Calculated properties

Within r²SCAN+rVV10, SiMe2Cl2 adsorbed on bare Ru(0001) (0.99 intact molecules per nm²) (remark: at best metastable, as a reacted form is lower in r2SCAN+rVV10) is found to have an energy cost of deforming the surface to its adsorbed geometry of 0.07 eV, an adsorbate strain energy (distortion/interaction analysis) of 0.03 eV, an E_int between the deformed adsorbate and surface of -1.00 eV and a nonlocal vdW term of the adsorption energy of -0.55 eV. Within HISS, S on O's site in alpha-quartz SiO2 in P3221 (net spin 1 μB at charge +1 and 0 μB at charge 0) (remark: such values missed their lab check) is found to have a ΔE_rel at q = +1, initial geometry q = 0 of 1.12 eV, a Huang–Rhys factor in charge state +1, starting from the geometry of charge state 0 of 21, an effective mode energy in charge state +1, one-dimensional +1/0 configuration coordinate of 44 meV, a ΔE_rel at q = 0, initial geometry q = +1 of 1.17 eV, a Huang–Rhys factor in charge state 0, starting from the geometry of charge state +1 of 20 and an effective mode energy in charge state 0, one-dimensional +1/0 configuration coordinate of 49 meV. Within r²SCAN+rVV10, a single B adatom supported on a MoS2 monolayer sheet is found to have a nearest S neighbor distance in the transition-state geometry of the most favorable hop of 1.81 Å, a height above the topmost atom of the clean surface at the saddle point of the lowest-barrier hop of 0.13 Å, a net atomic charge from Bader analysis at the saddle of the easiest hop of 1.17 e and an absolute Hirshfeld spin moment of the adatom at the saddle point of the easiest hop of 0.03 μB. Within HSE06 hybrid DFT, N on O's site in amorphous Ga2O3 (at an O site originally bonded to Ga at 1.85 Å, Ga at 1.85 Å, Ga at 1.96 Å) (remark: a learned potential made the glass; not checked against measurements, and a related check on crystals missed; the RPA puts such levels lower in energy; one site in one model) is found to have a (1−/1+) defect level below the bottom of the conduction band of 1.37 eV. Within HISS, an H-occupied O vacancy in amorphous Ga-Zn oxide with Ga:Zn = 1:1 (mean across sites) (remark: a learned potential made the glass; not checked against measurements; leaves out levels buried in the valence band, so may be too shallow; some of its traps are shallow in r2SCAN, and may ionise in a larger cell) is found to have a position of the filled Kohn-Sham defect state relative to the CBM, q = -1 of -2.22 eV. the gas-phase dissociation ZnCl(NEtMe)⁺ → ZnCl⁺ + NEtMe was studied in ωB97M-V//ωB97X-D3(BJ) (remark: not checked against measurements), where its energy of dissociation at 0 K equals 3.97 eV. The reaction Si-F + HBr → Si-Br + HF of one molecule with one Si-F bond in fluorosilicate glass (SiOF) with 7% F (modelled as Si36F8O68) (at one 1.59 Å bond picked for a low transition state, with the attacked Si bonded to 1 F and 3 O, and the leaving F to 1 Si) was studied in r²SCAN on r²SCAN+rVV10 geometries (remark: the same calculation in r2SCAN+rVV10 missed its lab check on reaction energies; the glass is a bond-switching model), where its reaction energy (relative to the gas-phase molecule and pristine glass, by-product in the gas phase, negative if exothermic) equals 0.77 eV. A C atom (in C2H5; bonded to 2 H and C, and to Ga of the surface) of reacted AlEt3 (split into C4H10Al (on O) and C2H5 (on Ga)) on amorphous InGaZnO4 surface at a coverage of 6.9 OH per nm² (surface concentration Γ = 0.86 nm⁻²) was studied in r²SCAN ΔSCF on r²SCAN+rVV10 geometries (remark: its lab check passed, but had no case like this; one small patch, and a learned potential made the glass; the surface is metastable, as it has a lower form; other products may be lower), where its EB(C 1s) (adsorbate-free surface E_vac = 0, calibrated to one experimental line) equals 288.85 eV.